We ran optB88-vdW on monoclinic Ti2Nb3N5 [C2/m, #12] (remark: doubtful: it includes the strain energy of another functional's geometry) and found that its E_form is -1.73 eV atom⁻¹.
When hexagonal IrCu [P63/mmc, #194] is calculated with DFT-PBEsol, the E_form is 0.14 eV atom⁻¹.
When tetragonal HfCrN2 [P4/mmm, #123] is calculated with MACE-MPA-0 (machine-learned potential), the bulk modulus B_0 is 223 GPa.
Measurements on Ta2CAl (211 MAX phase, P63/mmc) find a band gap of 0 eV (a metal, no gap). We ran DFT-PBEsol on rhombohedral Ta2CAl [R-3m, #166] and found that its theoretical band gap is 0.00 eV.
We ran revPBE+D3(BJ) on a nanosheet of antimony trisulfide (+1.6% biaxial strain in its plane) and found that its theoretical band gap is 1.24 eV.
We ran DFT-PBEsol on monoclinic CsRbLi4Br6 [C2/m, #12] and found that its E_form is -1.88 eV atom⁻¹.
When cubic perovskite potassium zinc fluoride (-2.25% uniaxial strain along [001]) is calculated with GW (G0W0@PBE), the theoretical minimum direct band gap is 9.021 eV.
We ran DFT-PBE on Si2CO6 [C2] and found that its lowest zone-center optical phonon frequency (negative if imaginary) is 125.9 cm-1.